Relaxed structures from a DFT study of interstitial O near the interface of amorphous ZrO2 on amorphous Al2O3

They can include metastable forms and reference structures, such as a clean host or a free molecule. Learned potentials proposed many of the starting structures, and made any amorphous part.

A periodic cell (Al52O159Zr40), relaxed in r2SCAN:
251
Lattice="11 0 0 0 11 0 0 0 23.5601" pbc="T T T"
Al 3.313 7.102 0.024
O 0.736 4.472 0.098
Zr 0.054 6.514 0.126
Zr 1.147 9.438 0.338
Zr 4.636 2.251 0.426
O 2.357 0.127 0.531
O 9.644 3.068 0.489
O 3.745 5.376 0.508
O 7.143 7.225 0.504
Zr 8.139 1.816 0.814
Zr 4.503 9.961 0.965
O 10.114 8.218 1.072
Zr 8.091 8.867 1.097
O 1.698 7.534 1.208
O 4.419 7.739 1.345
O 7.5 4.912 1.527
O 8.579 10.946 1.455
O 0.881 1.885 1.632
Zr 5.39 5.739 1.832
O 6.311 9.751 1.763
O 4.385 1.071 1.994
O 5.033 3.667 1.984
O 10.301 5.775 2.066
Zr 0.054 3.751 2.151
O 0.823 9.769 2.346
O 7.018 1.677 2.629
O 3.396 9.863 2.642
Zr 2.101 0.555 2.74
O 1.672 4.255 3.05
Zr 10.795 7.921 3.039
Zr 3.081 7.897 3.15
O 8.511 8.971 3.168
Zr 8.337 5.255 3.329
O 6.739 6.649 3.296
O 4.042 6.123 3.354
Zr 7.381 10.8 3.353
O 9.507 3.483 3.538
Zr 5.153 2.41 3.621
O 1.435 6.917 3.741
O 3.26 1.598 4.1
O 6.977 3.957 4.242
O 9.445 6.865 4.286
O 0.941 0.736 4.445
O 8.893 0.501 4.543
Zr 2.608 5.089 4.604
O 6.238 9.63 4.631
O 4.375 3.935 4.684
Zr 7.52 7.89 4.799
O 0.095 8.895 4.849
O 3.473 8.455 5.047
Zr 8.336 2.483 5.103
O 6.368 1.549 5.192
Zr 10.523 10.69 5.533
O 1.776 3.473 5.625
O 7.47 6.054 5.785
Zr 2.28 1.482 5.967
Zr 5.779 4.763 5.992
O 8.873 8.924 6.004
O 1.437 6.005 6.14
Zr 10.647 7.221 6.197
Zr 4.655 9.539 6.172
O 4.081 0.471 6.282
O 10.082 2.119 6.295
O 10.041 5.199 6.285
O 4.044 5.927 6.409
O 6.383 8.281 6.6
O 7.654 3.478 6.732
O 1.3 10.884 6.783
O 4.776 3.267 7.189
Zr 0.616 4.169 7.153
Zr 5.742 1.455 7.417
O 1.038 8.169 7.445
O 7.792 0.862 7.56
Zr 8.387 5.287 7.647
Zr 7.851 9.687 7.644
O 9.932 10.543 7.58
Zr 2.765 6.916 7.66
O 1.525 2.38 7.9
O 9.558 7.131 7.925
O 6.879 7.859 7.889
O 3.724 8.775 7.935
O 5.806 10.392 7.898
O 6.324 5.245 7.978
Zr 9.545 1.665 8.233
O 9.932 3.812 8.47
O 1.5 5.445 8.525
Zr 0.729 9.906 8.517
O 3.94 1.018 8.865
Zr 5.008 4.206 9.047
O 6.139 2.437 9.224
O 4.045 6.076 9.422
O 0.013 0.793 9.529
Zr 4.309 10.079 9.549
O 8.435 9.382 9.56
O 8.456 5.586 9.702
Zr 2.214 1.794 9.765
O 3.144 3.663 9.822
O 2.187 10.448 9.847
Zr 9.453 7.436 10.012
O 8.906 2.172 10.127
O 0.037 8.755 10.085
O 5.77 8.549 10.24
O 2.242 7.437 10.273
Zr 2.061 5.37 10.489
Zr 9.55 4.057 10.649
O 5.838 0.002 10.652
O 0.752 3.754 10.66
Zr 5.629 1.923 11.14
O 5.564 4.072 11.089
O 10.634 6.096 11.134
Zr 4.463 7.276 11.076
Zr 7.265 9.653 11.23
O 3.708 1.603 11.446
Zr 10.164 0.859 11.469
O 3.65 9.129 11.465
Zr 1.549 8.966 11.601
O 8.422 7.895 11.671
O 1.276 1.462 11.757
O 8.192 0.38 11.977
O 8.223 4.462 12.202
O 3.217 5.946 12.205
O 6.146 6.582 12.233
O 10.147 2.725 12.293
Al 6.501 4.851 12.304
O 10.931 10.129 12.319
Al 0.857 3.188 12.373
Al 2.732 1.24 12.904
Al 10.759 6.298 12.918
O 6.461 2.144 12.974
O 1.121 7.476 13.053
O 0.656 4.793 13.232
Al 7.511 7.378 13.162
O 6.909 9.133 13.207
O 2.104 10.487 13.403
O 2.211 2.917 13.54
Al 8.105 1.369 13.553
O 9.09 6.34 13.721
O 4.24 0.659 13.83
Al 2.745 6.609 13.817
O 9.8 0.752 13.894
O 6.601 4.647 14.071
Al 0.31 10.695 14.072
Al 8.387 4.57 14.155
O 3.55 8.207 14.158
Al 5.606 1.553 14.429
Al 3.57 10.031 14.43
O 8.636 2.843 14.5
O 4.369 5.885 14.68
O 7.015 0.497 14.757
Al 1.52 4.085 14.842
O 6.761 7.322 14.934
Al 6.844 9.729 14.871
O 0.851 1.208 15.085
Al 10.216 2.13 15.113
Al 4.903 7.552 15.201
Al 5.386 4.637 15.326
O 1.941 5.83 15.253
O 10.816 9.646 15.405
O 10.832 3.831 15.506
O 5.176 9.51 15.472
O 5.202 2.84 15.582
O 8.226 9.182 15.83
O 8.422 5.218 15.983
O 3.049 10.79 15.956
Al 8.204 7.307 16.089
Al 2.187 1.333 16.224
O 2.391 3.191 16.167
O 9.981 7.079 16.389
O 9.642 1.219 16.524
Al 9.328 10.418 16.543
Al 10.238 5.186 16.612
Al 0.056 8.451 16.682
O 4.319 7.372 16.87
Al 2.254 6.242 16.99
O 5.852 4.9 17.075
Al 4.355 10.293 17.163
Al 5.494 2.41 17.338
O 1.626 7.913 17.327
O 5.276 0.741 17.437
O 7.237 2.845 17.55
Al 7.639 4.653 17.512
O 0.713 5.494 17.54
O 7.364 7.168 17.685
Al 8.499 1.647 17.759
O 10.341 9.68 17.82
O 8.019 10.965 17.815
O 2.475 1.538 17.932
Al 2.524 3.38 17.956
Al 5.621 7.628 18.007
O 9.574 4.357 18.108
O 3.187 5.176 18.076
O 5.552 9.351 18.216
O 2.984 10.058 18.382
O 4.391 3.16 18.593
Al 4.897 4.981 18.637
Al 2.14 8.645 18.858
Al 6.913 10.212 18.916
O 1.156 3.529 19.128
Al 0.141 5.032 19.211
O 9.121 2.044 19.33
O 7.612 5.11 19.256
Al 2.683 0.489 19.431
O 5.321 6.581 19.367
Al 10.688 10.359 19.419
Al 8.012 6.946 19.459
O 0.853 0.612 19.727
O 9.742 6.836 19.656
O 7.672 8.824 19.73
Al 8.807 3.826 19.773
O 0.692 8.973 19.834
O 1.127 6.225 20.146
O 3.062 7.899 20.134
O 6.702 0.41 20.279
Al 0.987 2.283 20.369
O 5.347 4.419 20.443
O 2.74 1.973 20.469
Al 3.972 3.188 20.552
Al 0.016 7.537 20.589
O 9.447 10.77 20.578
Al 8.259 1.269 20.726
O 10.257 4.22 20.724
O 3.762 10.616 20.741
Al 2.7 6.287 20.964
O 7.835 3.037 21.066
Al 5.72 6.064 21.168
O 7.28 6.93 21.199
O 2.979 4.504 21.305
Al 3.973 8.86 21.349
Al 5.276 0.283 21.435
Al 7.252 8.669 21.44
O 5.061 2.208 21.575
O 5.663 9.345 21.724
Al 6.362 3.452 21.834
O 4.325 6.934 21.913
O 0.435 2.372 22.072
O 0.062 8.055 22.294
Al 9.518 10.614 22.327
O 8.454 0.996 22.5
Al 10.349 3.822 22.526
O 6.353 5.058 22.601
O 1.956 6.326 22.616
O 8.402 9.28 22.631
O 9.423 5.477 22.906
O 3.116 8.905 22.999
Al 2.49 4.518 23.074
O 0.056 10.937 23.075
O 5.141 0.362 23.217
O 2.759 2.749 23.406
Al 1.279 1.5 23.456
O 6.578 2.693 23.494
Al 7.759 5.689 23.47

A periodic cell (Al52O159Zr40), relaxed in r2SCAN:
251
Lattice="11 0 0 0 11 0 0 0 23.5601" pbc="T T T"
O 0.745 4.506 0.114
Zr 0.042 6.527 0.222
Zr 1.184 9.488 0.262
Zr 4.661 2.233 0.399
O 2.393 0.149 0.495
O 9.623 3.074 0.524
O 3.888 5.383 0.517
O 6.936 7.196 0.525
Zr 8.14 1.758 0.796
O 8.793 10.841 0.946
Zr 7.934 8.895 1.045
O 9.823 8.058 1.062
Zr 4.478 10.011 1.065
O 1.373 7.674 1.449
O 4.358 7.765 1.451
O 0.9 1.921 1.603
O 7.458 4.973 1.56
O 6.311 9.893 1.826
Zr 5.442 5.777 1.92
O 4.343 1.034 1.98
O 5.04 3.627 2.011
O 10.219 5.667 2.062
Zr 0.034 3.757 2.159
O 0.613 9.995 2.226
O 7.003 1.515 2.549
Zr 2.076 0.612 2.731
O 3.226 9.825 2.688
Zr 10.664 8.261 2.921
O 1.681 4.312 3.039
O 8.495 9.047 3.106
Zr 8.393 5.341 3.328
Zr 2.989 7.885 3.284
O 3.969 6.109 3.393
O 6.731 6.685 3.422
Zr 5.228 2.327 3.554
O 9.565 3.598 3.62
Zr 7.358 10.728 3.65
O 1.186 7.151 3.945
O 9.123 0.794 4.064
O 3.322 1.58 4.103
O 6.987 3.901 4.178
O 9.451 6.957 4.238
O 1.005 0.766 4.454
O 5.991 9.429 4.474
Zr 2.755 4.865 4.595
O 4.479 3.831 4.72
O 10.846 9.077 4.865
Zr 8.367 2.493 4.959
Zr 7.586 7.904 4.954
O 6.525 1.349 5.086
O 3.399 8.332 5.194
O 8.297 9.953 5.546
Zr 10.384 10.918 5.475
O 1.804 3.345 5.64
O 7.599 5.928 5.75
Zr 0.073 7.158 5.778
Zr 2.385 1.374 5.98
Zr 5.887 4.724 5.986
O 1.694 5.858 6.091
Zr 4.796 9.393 6.172
O 4.199 0.377 6.264
O 10.001 1.971 6.26
O 10.224 5.337 6.407
O 4.227 5.878 6.463
O 7.656 3.383 6.696
O 6.533 8.299 6.686
O 9.217 8.023 6.804
O 1.332 10.841 6.766
O 4.853 3.218 7.196
Zr 0.746 4.14 7.196
O 1.055 8.028 7.382
Zr 5.763 1.395 7.463
O 9.942 10.505 7.545
Zr 8.482 5.094 7.597
Zr 2.898 6.869 7.638
Zr 7.848 9.703 7.583
O 7.783 0.81 7.727
O 1.54 2.321 7.92
O 8.973 7.175 7.95
O 5.823 10.328 7.944
O 6.436 5.236 7.999
O 3.742 8.708 7.982
Zr 9.579 1.593 8.267
O 10.013 3.711 8.412
Zr 0.74 9.822 8.411
O 1.577 5.437 8.521
O 3.952 0.979 8.847
Zr 5.07 4.193 9.032
O 6.147 2.399 9.253
O 4.094 6.051 9.434
O 0.014 0.71 9.539
Zr 4.304 10.037 9.54
O 8.598 5.538 9.634
O 8.423 9.36 9.553
Zr 2.23 1.741 9.77
O 3.195 3.62 9.79
O 2.178 10.388 9.805
O 0.049 8.681 10.026
O 8.954 2.167 10.138
Zr 9.438 7.445 10.065
O 5.792 8.498 10.178
O 2.277 7.396 10.315
Zr 2.132 5.329 10.495
O 0.798 3.737 10.665
Zr 9.603 4.042 10.669
O 5.809 10.97 10.684
O 5.591 4.054 11.086
Zr 4.485 7.269 11.092
Zr 5.619 1.902 11.159
O 10.631 6.082 11.163
Zr 7.263 9.656 11.211
O 3.698 1.573 11.447
Zr 10.178 0.836 11.482
O 3.675 9.119 11.46
Zr 1.562 8.944 11.57
O 8.433 7.888 11.688
O 1.284 1.434 11.762
O 8.189 0.375 11.964
O 8.248 4.455 12.188
O 3.248 5.902 12.21
O 6.17 6.565 12.227
O 10.181 2.715 12.308
Al 6.521 4.831 12.305
O 10.932 10.085 12.307
Al 0.889 3.171 12.384
Al 2.733 1.214 12.919
Al 10.783 6.284 12.934
O 6.46 2.132 12.983
O 1.145 7.461 13.05
O 0.685 4.779 13.242
Al 7.513 7.37 13.174
O 6.912 9.124 13.192
O 2.106 10.46 13.404
O 2.236 2.9 13.545
Al 8.105 1.35 13.553
O 9.101 6.332 13.728
O 4.242 0.638 13.833
Al 2.75 6.585 13.816
O 9.807 0.728 13.874
O 6.615 4.631 14.07
O 3.56 8.185 14.137
Al 0.313 10.662 14.076
Al 8.402 4.562 14.167
Al 5.607 1.531 14.438
Al 3.573 10.008 14.436
O 8.648 2.829 14.484
O 4.375 5.862 14.666
O 7.019 0.478 14.752
Al 1.53 4.078 14.855
O 6.763 7.317 14.924
Al 6.842 9.71 14.867
O 0.859 1.197 15.062
Al 10.228 2.121 15.095
Al 4.9 7.533 15.19
Al 5.388 4.613 15.321
O 1.945 5.827 15.27
O 10.82 9.643 15.436
O 10.836 3.829 15.512
O 5.171 9.492 15.46
O 5.208 2.818 15.586
O 8.229 9.174 15.827
O 8.425 5.211 15.977
O 3.039 10.776 15.961
Al 8.21 7.301 16.078
Al 2.171 1.321 16.233
O 2.384 3.177 16.177
O 9.979 7.08 16.404
O 9.654 1.215 16.502
Al 10.242 5.182 16.631
Al 9.326 10.415 16.56
Al 0.043 8.459 16.733
O 4.296 7.349 16.85
Al 2.251 6.254 17.009
O 5.837 4.889 17.066
Al 4.322 10.288 17.183
O 5.274 0.72 17.447
Al 5.492 2.395 17.352
O 1.617 7.922 17.368
Al 7.623 4.665 17.509
O 7.239 2.847 17.558
O 0.698 5.524 17.579
Al 8.522 1.662 17.741
O 7.351 7.143 17.655
O 8.001 10.99 17.777
O 2.429 1.529 17.943
O 10.324 9.694 17.866
Al 2.501 3.373 17.973
Al 5.608 7.606 17.983
O 9.558 4.354 18.105
O 3.163 5.166 18.084
O 5.521 9.328 18.193
O 2.963 10.065 18.415
O 4.366 3.142 18.575
Al 4.867 4.961 18.628
Al 2.106 8.662 18.904
Al 6.874 10.235 18.854
O 1.128 3.554 19.144
O 7.606 5.128 19.248
O 9.185 2.012 19.305
Al 0.116 5.069 19.258
O 5.293 6.57 19.337
Al 8.037 6.957 19.42
Al 2.637 0.505 19.456
Al 10.632 10.362 19.509
O 7.694 8.847 19.623
Al 8.79 3.807 19.745
O 9.767 6.827 19.659
O 0.818 0.616 19.761
O 0.66 8.973 19.883
O 6.674 0.411 20.229
O 3.026 7.908 20.184
O 1.097 6.212 20.282
Al 0.931 2.301 20.377
O 5.298 4.414 20.418
O 2.697 2.006 20.475
Al 3.929 3.211 20.596
Al 8.264 1.234 20.672
O 10.206 4.213 20.741
Al 10.992 7.55 20.664
O 9.418 10.752 20.7
O 3.714 10.649 20.772
O 7.74 2.99 20.913
Al 2.687 6.31 21.046
Al 5.769 6.052 21.099
O 7.283 6.974 21.125
Al 7.253 8.711 21.323
Al 3.971 8.901 21.339
Al 5.273 0.28 21.422
O 2.966 4.54 21.377
O 5.027 2.212 21.604
O 5.662 9.37 21.612
Al 6.368 3.432 21.809
O 4.397 6.941 21.887
O 0.435 2.423 22.093
O 8.388 1.115 22.432
O 0.109 8.072 22.372
O 6.438 5.051 22.499
Al 10.336 3.853 22.554
O 8.33 9.228 22.578
Al 9.392 10.674 22.569
O 2.054 6.407 22.779
O 9.407 5.504 22.933
O 3.188 8.893 23.04
O 0.106 10.96 23
O 5.15 0.323 23.218
Al 2.524 4.557 23.151
Al 1.291 1.517 23.43
O 2.787 2.783 23.438
O 6.587 2.722 23.491
Al 7.731 5.72 23.483
Al 3.57 7.097 23.521

A periodic cell (Al52O159Zr40, charge +2), relaxed in r2SCAN:
251
Lattice="11 0 0 0 11 0 0 0 23.5601" pbc="T T T"
O 0.738 4.481 0.1
Zr 0.043 6.525 0.125
Zr 4.65 2.272 0.393
Zr 1.159 9.442 0.351
O 2.389 0.124 0.538
O 9.663 3.069 0.482
O 3.721 5.39 0.497
O 7.116 7.284 0.493
Zr 8.162 1.82 0.799
Zr 4.522 9.953 0.931
O 10.114 8.242 1.113
Zr 8.087 8.91 1.117
O 1.719 7.534 1.194
O 4.417 7.761 1.302
O 7.508 4.961 1.397
O 8.567 10.957 1.526
O 0.928 1.88 1.635
Zr 5.384 5.764 1.758
O 6.298 9.767 1.85
O 5.064 3.703 1.946
O 4.369 1.127 1.989
Zr 0.105 3.738 2.124
O 10.287 5.766 2.055
O 0.9 9.748 2.412
O 7.034 1.7 2.639
O 3.47 9.89 2.647
Zr 2.208 0.594 2.727
O 1.677 4.281 3.077
Zr 8.387 5.231 3.14
Zr 3.044 7.928 3.089
Zr 10.764 7.978 3.082
O 8.489 8.979 3.204
O 4.004 6.167 3.305
O 6.734 6.583 3.276
Zr 7.358 10.837 3.4
O 9.519 3.465 3.476
Zr 5.178 2.47 3.58
O 1.39 6.991 3.763
O 3.327 1.655 4.118
O 7.041 4.015 4.245
O 9.39 6.842 4.286
O 1.041 0.833 4.455
O 8.908 0.511 4.556
O 4.415 4.003 4.646
Zr 2.615 5.156 4.607
Zr 7.497 7.838 4.712
O 6.283 9.541 4.839
O 10.887 8.96 4.93
O 3.463 8.459 5.021
O 6.411 1.527 5.149
Zr 8.346 2.531 5.066
Zr 10.634 10.862 5.492
O 1.839 3.517 5.659
O 7.294 6.204 5.949
Zr 2.377 1.552 6.004
Zr 5.768 4.772 5.999
O 1.34 6.023 6.129
O 4.14 0.478 6.233
Zr 10.504 7.239 6.238
O 8.604 8.725 6.195
Zr 4.605 9.546 6.157
O 10.099 2.172 6.265
O 9.938 5.211 6.307
O 3.947 5.894 6.404
O 7.565 3.478 6.712
O 1.379 10.939 6.801
Zr 0.574 4.19 7.104
O 4.739 3.234 7.165
O 5.817 7.785 7.265
Zr 5.79 1.473 7.363
O 0.949 8.152 7.446
O 9.982 10.553 7.51
O 7.864 0.916 7.588
Zr 2.688 6.896 7.649
Zr 8.344 5.222 7.725
Zr 7.93 9.841 7.707
O 5.87 10.376 7.796
O 1.426 2.411 7.92
O 3.608 8.837 7.926
O 9.429 7.104 7.987
O 6.292 5.221 8.051
Zr 9.664 1.694 8.25
O 6.638 7.944 8.219
O 9.902 3.809 8.473
O 1.449 5.442 8.525
Zr 0.775 9.894 8.501
O 3.879 1 8.781
Zr 4.955 4.147 9.052
O 6.11 2.392 9.213
O 4.007 6.052 9.385
O 0.045 0.751 9.533
Zr 4.276 10.104 9.515
O 8.462 9.424 9.573
Zr 2.189 1.795 9.761
O 3.097 3.659 9.841
O 8.449 5.553 9.758
O 2.192 10.425 9.898
Zr 9.483 7.417 10.043
O 5.784 8.511 9.975
O 8.95 2.133 10.128
O 0.048 8.761 10.081
O 2.234 7.44 10.267
Zr 2.002 5.373 10.495
O 5.845 10.96 10.61
O 0.727 3.731 10.656
Zr 9.551 4.032 10.681
Zr 4.455 7.21 11.034
O 5.558 4.036 11.084
O 10.666 6.086 11.133
Zr 5.662 1.894 11.16
Zr 7.293 9.688 11.257
O 3.735 1.558 11.403
O 3.776 9.083 11.403
Zr 10.185 0.848 11.493
Zr 1.575 8.974 11.602
O 1.294 1.457 11.746
O 8.409 7.907 11.653
O 8.183 0.373 11.975
O 8.225 4.423 12.206
O 3.24 5.95 12.173
O 6.161 6.578 12.171
O 10.163 2.709 12.315
Al 6.506 4.837 12.288
O 10.948 10.11 12.317
Al 0.875 3.176 12.377
Al 2.763 1.233 12.889
Al 10.785 6.293 12.931
O 6.474 2.134 12.987
O 1.145 7.473 13.033
O 0.7 4.793 13.205
Al 7.512 7.364 13.155
O 6.897 9.13 13.187
O 2.133 10.472 13.364
O 2.24 2.905 13.524
Al 8.113 1.367 13.577
O 9.101 6.327 13.689
O 4.261 0.652 13.815
Al 2.773 6.602 13.813
O 9.813 0.74 13.87
O 6.608 4.666 14.055
O 3.564 8.206 14.133
Al 0.33 10.684 14.078
Al 8.391 4.561 14.164
Al 3.588 10.024 14.425
Al 5.615 1.542 14.454
O 8.643 2.834 14.509
O 4.384 5.893 14.656
O 7.029 0.481 14.756
Al 1.546 4.076 14.84
O 6.778 7.327 14.913
Al 6.852 9.715 14.872
O 0.863 1.2 15.071
Al 10.229 2.123 15.113
O 1.959 5.823 15.241
Al 4.913 7.558 15.196
Al 5.4 4.647 15.32
O 10.829 9.634 15.396
O 10.846 3.83 15.48
O 5.183 9.501 15.459
O 5.215 2.858 15.567
O 8.238 9.174 15.822
O 3.046 10.775 15.94
O 8.43 5.215 15.973
Al 8.216 7.304 16.091
Al 2.196 1.322 16.222
O 2.405 3.18 16.16
O 9.996 7.069 16.368
O 9.637 1.204 16.513
Al 9.335 10.403 16.549
Al 10.249 5.18 16.601
Al 0.071 8.44 16.672
O 4.348 7.368 16.866
Al 2.261 6.235 16.986
O 5.868 4.901 17.07
Al 4.362 10.297 17.155
Al 5.503 2.423 17.323
O 1.641 7.906 17.315
O 5.279 0.754 17.353
O 7.248 2.842 17.55
Al 7.655 4.649 17.513
O 0.723 5.483 17.528
O 7.382 7.171 17.687
Al 8.499 1.631 17.76
O 10.357 9.664 17.814
O 8.037 10.941 17.839
O 2.48 1.531 17.928
Al 2.538 3.373 17.95
Al 5.641 7.641 18.008
O 9.58 4.358 18.101
O 3.201 5.179 18.075
O 5.567 9.367 18.211
O 2.997 10.059 18.377
O 4.396 3.156 18.582
Al 4.911 4.985 18.629
Al 2.149 8.643 18.845
Al 6.936 10.184 18.945
O 1.172 3.526 19.123
Al 0.155 5.022 19.201
O 9.125 2.036 19.33
O 7.623 5.106 19.265
Al 2.688 0.486 19.428
O 5.365 6.589 19.376
Al 10.704 10.353 19.409
Al 8.005 6.928 19.48
O 0.858 0.61 19.728
O 9.728 6.856 19.681
Al 8.819 3.816 19.769
O 7.618 8.77 19.783
O 0.71 8.973 19.837
O 1.121 6.233 20.13
O 3.078 7.892 20.112
O 6.716 0.395 20.296
Al 0.996 2.282 20.365
O 5.356 4.412 20.422
O 2.749 1.967 20.469
Al 3.977 3.186 20.538
Al 0.017 7.547 20.594
O 9.451 10.745 20.566
Al 8.274 1.261 20.731
O 10.27 4.215 20.715
O 3.782 10.613 20.738
Al 2.691 6.288 20.941
O 7.854 3.036 21.079
Al 5.691 6.056 21.164
O 2.988 4.51 21.289
O 7.3 6.88 21.307
Al 3.969 8.859 21.338
Al 5.287 0.281 21.44
Al 7.238 8.641 21.503
O 5.063 2.212 21.581
Al 6.369 3.452 21.824
O 5.653 9.333 21.785
O 4.309 6.94 21.907
O 0.446 2.375 22.071
O 0.054 8.082 22.31
Al 9.552 10.594 22.308
O 8.491 0.979 22.508
Al 10.353 3.826 22.514
O 6.274 5.048 22.614
O 1.933 6.328 22.592
O 8.41 9.289 22.658
O 9.429 5.504 22.879
Al 2.483 4.525 23.049
O 3.09 8.915 22.98
O 0.071 10.94 23.094
O 5.18 0.374 23.229
Al 7.726 5.797 23.309
Al 1.299 1.499 23.444
O 2.766 2.757 23.394
O 6.604 2.687 23.485
Al 3.289 7.11 23.557
